Calculated properties

We ran r2SCAN on the (11-22) twin boundary in WC-type TaN with interstitial O (most stable interstitial site, one solute atom per 0.84 nm²) (remark: not checked against measurements) and found that its solute segregation energy from a bulk interstitial position in TaN (negative for binding) is -3.88 eV.